Computed values

With Stillinger-Weber (force field), we obtain for Zn4SSeTe2 in P3m1 (remark: without LO-TO splitting) a top optical phonon of 414 cm⁻¹. With PBEsol, we obtain for AuNiSn in I4/mmm (remark: without LO-TO splitting) a top optical phonon of 205 cm⁻¹. With r2SCAN, we obtain for O₂SrV in R3̄m (remark: not the ground state; without LO-TO splitting) a top optical phonon of 450 cm⁻¹. Calculations on Al₂GaN₂P in P3m1 with PBEsol (remark: without LO-TO splitting) yield a top optical phonon of 652 cm⁻¹. Calculations on TiBiS2 in P-6m2 with r2SCAN (remark: without LO-TO splitting) yield a top optical phonon of 389 cm⁻¹. Calculations on CdNiPbRh in F4̄3m with PBEsol (remark: without LO-TO splitting) yield a top optical phonon of 165 cm⁻¹. With PBEsol, we obtain for Al₆As₃GaP₄ in R3m (-1% biaxial strain parallel to (112̄0)) (remark: without LO-TO splitting) a top optical phonon of 468 cm⁻¹. Calculations on Ba2CN2F2 in P-3m1 with r2SCAN (remark: without LO-TO splitting) yield a top optical phonon of 2114 cm⁻¹. Calculations on BiSTe in C2/m with PET-OMAD-S (machine-learned potential) (remark: without LO-TO splitting) yield a top optical phonon of 210 cm⁻¹. Calculations on Al₂Ga₂In₃Sb₇ in R3m with r2SCAN (remark: without LO-TO splitting) yield a top optical phonon of 322 cm⁻¹. With r2SCAN, we obtain for Hf₃Mg₃NiPd₅ in Cmm2 (under 4 GPa pressure) (remark: without LO-TO splitting) a top optical phonon of 287 cm⁻¹. With HISS, we obtain for RhSn₂ in Fm3̄m (under biaxial strain of +2% in the (001) plane, other dimensions fixed) (remark: without LO-TO splitting) a top optical phonon of 155 cm⁻¹. Calculations on HfAu4 in I4/m (+1% uniaxial strain along [001]) with PBEsol (remark: without LO-TO splitting) yield a top optical phonon of 142 cm⁻¹. With r2SCAN+D4, we obtain for O₃SiSr in Pm3̄m (under 15 GPa pressure) (remark: without LO-TO splitting) a top optical phonon of 719 cm⁻¹. Calculations on CaS₃ in Aea2 (at the lattice parameters of SrS₃) with PBEsol (remark: without LO-TO splitting) yield a top optical phonon of 470 cm⁻¹. Calculations on AlCuSe₂ in Pm (under 0.5 GPa pressure) with r2SCAN+D3(BJ) (remark: without LO-TO splitting) yield a top optical phonon of 380 cm⁻¹. Calculations on Cd₂Hg₃S₃Se₂ in Imm2 (under biaxial strain of +2.4% in the (001) plane, other dimensions fixed) with Stillinger-Weber (force field) (remark: without LO-TO splitting) yield a top optical phonon of 342 cm⁻¹. Calculations on InAl2P2Sb in Imm2 with PET-OMAD-S (machine-learned potential) (remark: without LO-TO splitting) yield a top optical phonon of 423 cm⁻¹. Calculations on SrSnN2O8 in C2/m with r2SCAN (remark: without LO-TO splitting) yield a top optical phonon of 1095 cm⁻¹. Calculations on GaHg₂NaS₄ in I4̄2m with PBEsol (remark: without LO-TO splitting) yield a top optical phonon of 346 cm⁻¹. With r2SCAN, we obtain for Ti3Co2Ir3 in P-62m (remark: without LO-TO splitting) a top optical phonon of 286 cm⁻¹. With MACE-MPA-0 (machine-learned potential), we obtain for Au₂GeHgS₂Te₂ in C2 (remark: doubtful: it relaxed to a cell whose proportions differ from the given one's by over 8%; without LO-TO splitting) a top optical phonon of 315 cm⁻¹. With r2SCAN, we obtain for CaF₆Sn in Fm3̄m (remark: without LO-TO splitting) a top optical phonon of 630 cm⁻¹. Calculations on Li3PSe4 in I-42m with LDA+U (remark: without LO-TO splitting) yield a top optical phonon of 430 cm⁻¹.